{"formula": "V4GaS8", "sg": "F-43m", "case": "+0.75% biaxial strain in the (001) plane", "xc": "r2SCAN", "D_calc [g/cm³]": 3.901, "avg. NN distance r_NN [Å]": 2.270, "shortest bond length from Ga to its first coordination sphere [Å]": 2.280, "longest Ga bond length in the first coordination shell [Å]": 2.280, "out-of-plane strain ε_⊥ for the (001) orientation [%]": -0.618}
{"formula": "rhodium zinc arsenide (Rh3Zn2As)", "sg": "P-3m1, trigonal", "xc": "r2SCAN", "D_calc [g/cm³]": 10.44, "avg. NN distance r_NN [Å]": 2.569, "cell parameter a [Å]": 4.258, "lattice constant c [Å]": 5.212, "average nearest-neighbor distance at the 8-coordinate As site [Å]": 2.586}
{"formula": "intermetallic PdZn2", "sg": "C2/m, monoclinic", "xc": "r2SCAN", "D_calc [g/cm³]": 9.358, "avg. NN distance r_NN [Å]": 2.632, "cell parameter a [Å]": 8.466, "unit cell dimension b [Å]": 3.931, "lattice constant c [Å]": 5.293, "β (conventional cell) [°]": 107.1}
{"formula": "ruthenium silicide (Ru2Si)", "sg": "P6_3/mmc, hexagonal", "xc": "r2SCAN", "D_calc [g/cm³]": 9.676, "avg. NN distance r_NN [Å]": 2.480, "cell parameter a [Å]": 4.152, "lattice constant c [Å]": 5.292, "avg. 1NN shell distance (Ru site) [Å]": 2.667, "measured": "Ru2Si (orthorhombic, Pnma): density 9.75 g/cm³"}
{"formula": "Be3Zn3S4Te2", "sg": "P3m1, trigonal", "xc": "r2SCAN", "D_calc [g/cm³]": 4.259, "avg. NN distance r_NN [Å]": 2.253, "cell parameter a [Å]": 3.819, "lattice constant c [Å]": 18.72, "average nearest-neighbor distance at the 4-coordinate Be site [Å]": 2.319}
{"formula": "PbO", "sg": "F-43m", "xc": "r2SCAN+rVV10", "D_calc [g/cm³]": 8.529, "avg. NN distance r_NN [Å]": 2.417, "cell parameter a [Å]": 5.581, "shortest Pb–X distance (X any atom) [Å]": 2.417, "measured": "PbO (phase not stated): density 9.53 g/cm³"}
{"formula": "intermetallic Ti4IrZn3", "sg": "Pmmm, orthorhombic", "xc": "PBEsol", "D_calc [g/cm³]": 8.177, "avg. NN distance r_NN [Å]": 2.686, "cell parameter a [Å]": 3.546, "unit cell dimension b [Å]": 4.080, "lattice constant c [Å]": 8.138, "avg. 1NN shell distance (Ti site) [Å]": 2.843}
{"formula": "hcp platinum", "sg": "P6_3/mmc, hexagonal", "xc": "PBEsol", "D_calc [g/cm³]": 21.40, "avg. NN distance r_NN [Å]": 2.725, "cell parameter a [Å]": 2.725, "lattice constant c [Å]": 4.709, "shortest Pt–X distance (X any atom) [Å]": 2.725, "measured": "Pt (Fm-3m): density 21.45 g/cm³ (pure)"}
{"formula": "La3Mn2N3P2", "sg": "I4/mmm, tetragonal", "xc": "r2SCAN", "D_calc [g/cm³]": 6.660, "avg. NN distance r_NN [Å]": 2.192, "cell parameter a [Å]": 3.782, "lattice constant c [Å]": 21.99, "average nearest-neighbor distance at the 4-coordinate Mn site [Å]": 2.295}
{"formula": "strontium cobalt palladium oxide (SrCoPdO6)", "sg": "P-31c, trigonal", "xc": "r2SCAN", "D_calc [g/cm³]": 4.932, "avg. NN distance r_NN [Å]": 1.921, "cell parameter a [Å]": 5.025, "lattice constant c [Å]": 10.75}
{"formula": "zirconium niobium aluminum carbide (Zr3NbAl2C2)", "sg": "P3m1, trigonal", "xc": "r2SCAN", "D_calc [g/cm³]": 5.566, "avg. NN distance r_NN [Å]": 2.439, "cell parameter a [Å]": 3.258, "lattice constant c [Å]": 14.43, "average nearest-neighbor distance at the 12-coordinate Al site [Å]": 3.130}
{"formula": "SrCaSc4O8", "sg": "Amm2", "xc": "r2SCAN", "D_calc [g/cm³]": 4.198, "avg. NN distance r_NN [Å]": 2.136, "cell parameter a [Å]": 10.52, "unit cell dimension b [Å]": 3.153, "lattice constant c [Å]": 10.39, "average nearest-neighbor distance at the 6-coordinate Sc site [Å]": 2.148}
{"formula": "TiSnS2Se2", "sg": "P-3m1", "xc": "rev-vdW-DF2", "D_calc [g/cm³]": 4.797, "avg. NN distance r_NN [Å]": 2.576, "cell parameter a [Å]": 3.613, "lattice constant c [Å]": 11.90, "average nearest-neighbor distance at the 6-coordinate Ti site [Å]": 2.576}
{"formula": "lead monosulfide", "sg": "R3m, rhombohedral", "xc": "r2SCAN", "D_calc [g/cm³]": 6.178, "avg. NN distance r_NN [Å]": 2.832, "cell parameter a [Å]": 4.999, "lattice constant c [Å]": 44.58, "average nearest-neighbor distance at the 4-coordinate Pb site [Å]": 2.876, "measured": "PbS (cubic, Fm-3m): density 7.6 g/cm³ (298 K)"}
{"formula": "Sr3Fe2O4Br2", "sg": "I4/mmm, tetragonal", "xc": "r2SCAN", "D_calc [g/cm³]": 5.117, "avg. NN distance r_NN [Å]": 2.386, "cell parameter a [Å]": 4.014, "lattice constant c [Å]": 24.10, "average nearest-neighbor distance at the 14-coordinate Br site [Å]": 3.572}
{"formula": "Ba2TaTiO6", "sg": "P4/mmm", "xc": "r2SCAN", "D_calc [g/cm³]": 7.485, "avg. NN distance r_NN [Å]": 2.170, "cell parameter a [Å]": 4.048, "lattice constant c [Å]": 8.116, "average nearest-neighbor distance at the 6-coordinate Ti site [Å]": 2.035}